Simulation summary

r2SCAN+rVV10 predicts that a surface Si atom (bonded to 3 O, and to O of the adsorbate; 2.3 Å below the adsorbate-free surface's top heavy atom) beside reacted atomic O (turned into CH3O (with CH3 from the slab, on Si)) on α-cristobalite SiO2(101) with 4.9 Si-CH3 per nm² (coverage 0.61 per nm²) (remark: other products may be lower) has a shortest Si–O bond length of 1.61 Å, a max. Si-O bond distance of 1.62 Å and a distance from surface Si to the bonded O atom of the adsorbate of 1.63 Å.